[PBEsol] HfTiO (hafnium titanium oxide) (#156): lowest zone-center optical phonon frequency (negative if imaginary) = 126.7 1/cm
[HSE06] BaSrSi4 (F-43m): lowest zone-center optical phonon frequency (negative if imaginary) = 94.48 1/cm
[PBEsol] Ag2SnTeO6 (R3): lowest zone-center optical phonon frequency (negative if imaginary) = 72.21 1/cm
[PBEsol] Nb4N5 (niobium nitride) (#87), (001) biaxial strain, ε = +0.8%: lowest zone-center optical phonon frequency (negative if imaginary) = 125.9 1/cm
[HISS] Ca2Rh2Hg (Immm): lowest zone-center optical phonon frequency (negative if imaginary) = 82.58 1/cm
[PET-OMat-S (machine-learned potential)] IrRuSi2 (iridium ruthenium silicide) (#31): lowest zone-center optical phonon frequency (negative if imaginary) = 95.64 1/cm
[PBEsol] wurtz-stannite MgCu2SiS4, (001) in-plane biaxial strain of +1.5%, no out-of-plane cell relaxation: lowest zone-center optical phonon frequency (negative if imaginary) = 59.77 1/cm, average ε_∞ = 6.865, direction-averaged n(0) = 2.620
[rigid-ion Morse (force field)] rock-salt BaO (#225), (001) biaxial strain, ε = +1%: lowest zone-center optical phonon frequency (negative if imaginary) = 254.3 1/cm
[r²SCAN] γ-P3N5, at 8 GPa: lowest zone-center optical phonon frequency (negative if imaginary) = 275.6 1/cm, lattice thermal conductivity (κ_xx + κ_yy + κ_zz)/3 at 300 K = 110.1 W/(m K), mean phonon thermal conductivity κ_ph at 300 K, excluding phonon-isotope scattering = 110.4 W/(m K)
[r²SCAN] intermetallic LiTiRhPb (#216): lowest zone-center optical phonon frequency (negative if imaginary) = 161.4 1/cm, average ε_∞ = 21.19, direction-averaged n(0) = 4.604, birefringence (n_e − n_o) = 0.000
[r²SCAN] KCu2VO4 (potassium copper vanadium oxide) (#121): lowest zone-center optical phonon frequency (negative if imaginary) = 40.18 1/cm
[Stillinger-Weber (force field)] Hg4SSe2Te (R3m): lowest zone-center optical phonon frequency (negative if imaginary) = 29.34 1/cm